First-principles data

Crystal & Symmetry & Case & Functional & Remark & Result \\
\hline
zinc-blende aluminum arsenide & #216 & tungsten atom occupying an aluminum lattice site & r2SCAN & this charge state isn't settled & shortest W–As separation, defect charge 0 2.50 Å; off-centre displacement of the W atom at charge 0 0.05 Å; shortest W–As separation, defect charge -1 2.44 Å; off-centre displacement of the W atom at charge -1 0.01 Å \\
zinc-blende InAs & F-43m & interstitial W & r2SCAN+rVV10 & this charge state isn't settled & shortest W–As separation, defect charge +3 2.53 Å \\
ZB gallium(III) arsenide & - & tungsten atom occupying a gallium lattice site & r2SCAN & - & shortest W–As separation, defect charge +1 2.47 Å; off-centre displacement of the W atom at charge +1 0.06 Å; shortest W–As separation, defect charge -1 2.40 Å; off-centre displacement of the W atom at charge -1 0.01 Å \\
ordered In0.75Al0.25As & #215 & tungsten at an interstitial site, ordered alloy & r2SCAN+rVV10 & this charge state isn't settled & shortest W–As separation, defect charge +4 2.50 Å; shortest W–As separation, defect charge +2 2.53 Å \\